bare NiAl(110), surface Al atom (bonded to 8 Ni and 5 Al, and to C of the adsorbate; 2.0 Å below the adsorbate-free surface's top heavy atom) beside reacted CF (split into C (on Al and Ni) and F (on Al)), coverage 1.08 per nm² | RPBE ΔSCF on r2SCAN+rVV10 geometries (remark: its lab check passed, but had no case like this; other products may be lower) | core-level Al 2p3/2 binding-energy shift (relative to the substrate's own line) 0.20 eV
bare alpha-Al2O3 (0001), surface Al atom (bonded to 3 O, and to N of the adsorbate; 0.5 Å above the adsorbate-free surface's top heavy atom) beside the adsorbed product of the step SiMe3(NMe2) → SiMe3* + NMe2*, at a coverage of 0.73/nm² | PBEsol ΔSCF on r2SCAN+rVV10 geometries (remark: its lab check passed, but had no case like this; the product may have lower forms) | core-level Al 2p3/2 binding-energy shift (relative to the substrate's own line) -1.43 eV
clean AlN(10-10) slab, surface Al atom (bonded to 3 N, and to C of the adsorbate; level with the adsorbate-free surface's top heavy atom) beside intact adsorbed AlMe2Cl, at a coverage of 1.08/nm² | HSE06 ΔSCF on r2SCAN+rVV10 geometries (remark: its lab check passed, but had no case like this; at best metastable, as a reacted form is lower) | core-level Al 2p3/2 binding-energy shift (relative to the substrate's own line) 0.80 eV
bare RuAl(110), surface Al atom (bonded to 6 Ru and 3 Al, and to O of the adsorbate; 0.1 Å above the adsorbate-free surface's top heavy atom) beside intact adsorbed EtCOOH, coverage 1.00 per nm² | RPBE ΔSCF on r2SCAN+rVV10 geometries (remark: its lab check passed, but had no case like this) | core-level Al 2p3/2 binding-energy shift (relative to the substrate's own line) 0.65 eV
α-cristobalite SiO2(101) with 4.9 single silanols per nm², Al atom (bonded to 3 C, and to O of the surface) of intact adsorbed AlMe3, coverage 0.61 per nm² | PBEsol ΔSCF on r2SCAN+rVV10 geometries (remark: not checked against measurements) | core-level Al 2p3/2 binding-energy shift (relative to Al bonded to 3 C in gaseous AlMe3) -1.37 eV
NH2/NH-terminated β-Si3N4(0001) with 6.0 NH2 nm⁻² and 6.0 NH nm⁻², Al atom (in CH5AlN; bonded to N and C, and to 3 N of the surface) of the adsorbed product of the step N-AlMe2* + NH3 → N-AlMe(NH2)* + CH4 (earlier: AlMe3 monomer binds at N-H and loses Me as CH4), at a coverage of 0.67/nm² | HSE06 ΔSCF on r2SCAN+rVV10 geometries (remark: not checked against measurements; the product may have lower forms) | core-level Al 2p3/2 binding-energy shift (relative to Al bonded to 3 C in gaseous AlMe3) -2.32 eV
clean Si(100)-p(2×2) with buckled dimers, Al atom (in CH3AlCl; bonded to C and Cl, and to 2 Si of the surface) of reacted AlMe2Cl (split into CH3AlCl (on Si) and CH3 (on Si)), at a coverage of 0.85/nm² | PBEsol ΔSCF on r2SCAN+rVV10 geometries (remark: not checked against measurements; other products may be lower) | core-level Al 2p3/2 binding-energy shift (relative to Al bonded to 2 C and Cl in gaseous AlMe2Cl) -2.57 eV